Simulation summary

According to optB88-vdW on rev-vdW-DF2 geometries, an ordered monolayer of the thiol C18H38S (R-SH → RS* + ½ H2, R = octadecyl) on bare W(110) (4.72 molecules per nm², 1 per cell) (remark: not checked against measurements; noisy by about 0.05 eV) has a work function of the uncoated surface of 5.07 eV.
According to optB88-vdW on rev-vdW-DF2 geometries, an ordered monolayer of the phosphonic acid C2H7O3P (R-PO(OH)2 → RPO3H* + ½ H2, R = ethyl) on bare Au(111) (3.92 molecules per nm², 2 per cell) (remark: not checked against measurements; noisy by about 0.05 eV; without the herringbone reconstruction) has a work function of the uncoated surface of 5.50 eV.
According to rev-vdW-DF2, an ordered monolayer of the carboxylic acid C7HF5O2 (R-COOH → RCOO* + ½ H2, R = pentafluorophenyl) on bare Al(111) (3.63 molecules per nm², 2 per cell) (remark: not checked against measurements) has a work function of the uncoated surface of 4.24 eV.
At the optB88-vdW on rev-vdW-DF2 geometries level, an ordered monolayer of the phosphonic acid C6H2F5O3P (R-PO(OH)2 → RPO3H* + ½ H2, R = pentafluorophenyl) on bare Mo(110) (2.86 molecules per nm², 1 per cell) (remark: not checked against measurements; noisy by about 0.05 eV) shows a work function of the uncoated surface of 4.84 eV.
At the BEEF-vdW on rev-vdW-DF2 geometries level, an ordered monolayer of the thiol C4H10S (R-SH → RS* + ½ H2, R = butyl) on pristine tetragonal W2N (001), isostructural with β-Mo2N (5.46 molecules per nm², 1 per cell) (remark: not checked against measurements) shows a work function of the uncoated surface of 4.18 eV.
At the optB88-vdW on rev-vdW-DF2 geometries level, an ordered monolayer of the amine C8H19N (R-NH2 → RNH2*, R = octyl) on bare θ-TaN(0001), Ta termination (4.48 molecules per nm², 1 per cell) (remark: not checked against measurements; noisy by about 0.05 eV) shows a work function of the uncoated surface of 5.27 eV.
At the optB88-vdW on rev-vdW-DF2 geometries level, an ordered monolayer of the phosphonic acid C12H11O3P (R-PO(OH)2 → RPO3H* + ½ H2, R = biphenyl-4-yl) on pristine (0001) facet of Co (3.81 molecules per nm², 2 per cell) (remark: not checked against measurements; noisy by about 0.05 eV) shows a work function of the uncoated surface of 5.23 eV.
At the optB88-vdW on rev-vdW-DF2 geometries level, an ordered monolayer of the alcohol C8H18O (R-OH → RO* + ½ H2, R = octyl) on pristine (111) facet of Ni (4.81 molecules per nm², 1 per cell) (remark: not checked against measurements; noisy by about 0.05 eV) shows a work function of the uncoated surface of 5.38 eV.
According to BEEF-vdW on rev-vdW-DF2 geometries, an ordered monolayer of the amine C4H11N (R-NH2 → RNH2*, R = butyl) on clean β-Mo2N(001) (5.54 molecules per nm², 1 per cell) (remark: not checked against measurements; r2SCAN+rVV10's magnetism here may be an artefact) has a work function of the uncoated surface of 4.06 eV.
At the BEEF-vdW on rev-vdW-DF2 geometries level, an ordered monolayer of the phosphonic acid C6H2F5O3P (R-PO(OH)2 → RPO3H* + ½ H2, R = pentafluorophenyl) on pristine (111) facet of Ir (2.62 molecules per nm², 1 per cell) (remark: not checked against measurements) shows a work function of the uncoated surface of 5.71 eV.
According to optB88-vdW on rev-vdW-DF2 geometries, an ordered monolayer of the amine C12H27N (R-NH2 → RNH2*, R = dodecyl) on bare NiAl(110) (3.46 molecules per nm², 2 per cell) (remark: not checked against measurements; noisy by about 0.05 eV) has a work function of the uncoated surface of 4.90 eV.
According to optB88-vdW on rev-vdW-DF2 geometries, an ordered monolayer of the amine C8H19N (R-NH2 → RNH2*, R = octyl) on clean ZrN(100) surface (3.82 molecules per nm², 2 per cell) (remark: not checked against measurements; noisy by about 0.05 eV) has a work function of the uncoated surface of 2.70 eV.
At the optB88-vdW on rev-vdW-DF2 geometries level, an ordered monolayer of the phosphonic acid C8H19O3P (R-PO(OH)2 → RPO3H* + ½ H2, R = octyl) on pristine (111) facet of Pt (5 molecules per nm², 1 per cell) (remark: not checked against measurements; noisy by about 0.05 eV) shows a work function of the uncoated surface of 5.99 eV.
At the optB88-vdW on rev-vdW-DF2 geometries level, an ordered monolayer of the phosphonic acid C12H24F3O3P (R-PO(OH)2 → RPO3H* + ½ H2, R = 12,12,12-trifluorododecyl) on bare RuAl(110) (3.19 molecules per nm², 2 per cell) (remark: not checked against measurements; r2SCAN+rVV10's magnetism here may be an artefact; noisy by about 0.05 eV) shows a work function of the uncoated surface of 4.92 eV.
At the r²SCAN+rVV10 on rev-vdW-DF2 geometries level, an ordered monolayer of the thiol C18H38S (R-SH → RS* + ½ H2, R = octadecyl) on bare Ti(0001) (3.85 molecules per nm², 2 per cell) (remark: not checked against measurements; r2SCAN+rVV10's magnetism here may be an artefact) shows a work function of the uncoated surface of 4.63 eV.
According to rev-vdW-DF2, an ordered monolayer of the alcohol C4H10O (R-OH → RO* + H*, R = butyl, H* on a surface anion) on clean RuO2(110) surface (5.1 molecules per nm², 2 per cell) (remark: not checked against measurements; r2SCAN+rVV10's magnetism here may be an artefact) has a work function of the uncoated surface of 5.68 eV.
According to optB88-vdW on rev-vdW-DF2 geometries, an ordered monolayer of the carboxylic acid C3H6O2 (R-COOH → RCOO* + ½ H2, R = ethyl) on pristine (110) facet of Ta (3.72 molecules per nm², 2 per cell) (remark: not checked against measurements; noisy by about 0.05 eV) has a work function of the uncoated surface of 4.99 eV.
According to r²SCAN+rVV10 on rev-vdW-DF2 geometries, an ordered monolayer of the carboxylic acid C5H10O2 (R-COOH → RCOO* + ½ H2, R = butyl) on pristine (110) facet of Nb (3.72 molecules per nm², 2 per cell) (remark: not checked against measurements) has a work function of the uncoated surface of 4.67 eV.
According to optB88-vdW on rev-vdW-DF2 geometries, an ordered monolayer of the alcohol C12H26O (R-OH → RO* + ½ H2, R = dodecyl) on pristine (111) facet of Rh (4.6 molecules per nm², 2 per cell) (remark: not checked against measurements; noisy by about 0.05 eV) has a work function of the uncoated surface of 5.47 eV.
According to r²SCAN+rVV10 on rev-vdW-DF2 geometries, an ordered monolayer of the amine C8H19N (R-NH2 → RNH2*, R = octyl) on bare CoSi2(111), ending in a Si-Co-Si trilayer (4.1 molecules per nm², 2 per cell) (remark: not checked against measurements) has a work function of the uncoated surface of 5.34 eV.
At the optB88-vdW on rev-vdW-DF2 geometries level, an ordered monolayer of the amine C6H7N (R-NH2 → RNH2*, R = phenyl) on pristine (100) facet of Cu (4.51 molecules per nm², 2 per cell) (remark: not checked against measurements; noisy by about 0.05 eV) shows a work function of the uncoated surface of 4.83 eV.
According to optB88-vdW on rev-vdW-DF2 geometries, an ordered monolayer of the carboxylic acid C13H26O2 (R-COOH → RCOO* + ½ H2, R = dodecyl) on bare WC(0001), ending in W (5.47 molecules per nm², 2 per cell) (remark: not checked against measurements; noisy by about 0.05 eV) has a work function of the uncoated surface of 5.08 eV.
According to optB88-vdW on rev-vdW-DF2 geometries, an ordered monolayer of the thiol C6HF5S (R-SH → RS* + ½ H2, R = pentafluorophenyl) on pristine (0001) facet of Ru (2.65 molecules per nm², 1 per cell) (remark: not checked against measurements; noisy by about 0.05 eV) has a work function of the uncoated surface of 5.33 eV.
According to optB88-vdW on rev-vdW-DF2 geometries, an ordered monolayer of the thiol C4H10S (R-SH → RS* + ½ H2, R = butyl) on bare Re(0001) (5.08 molecules per nm², 1 per cell) (remark: not checked against measurements; noisy by about 0.05 eV) has a work function of the uncoated surface of 5.25 eV.